| compound | symmetry | functional | nearest neighbours (Ru–Br) [Å] |
|---|---|---|---|
| ruthenium tetrabromide | Cmmm | r²SCAN+rVV10 | 2.41 |